Calculated properties

| Crystal | Symmetry | Functional | Mean electron effective mass [m_e] |
|---|---|---|---|
| Cd2Zn2S3Se | P3m1 | DFT (PBEsol) | 0.12 |
| KLi5F6 | C2/m | HSE06 hybrid DFT | 0.74 |
| RbCsY2Se4 | P-6m2 | DFT-LDA | 0.76 |
| InSnS3 | P-31m | HSE06+D3(BJ) | 0.18 |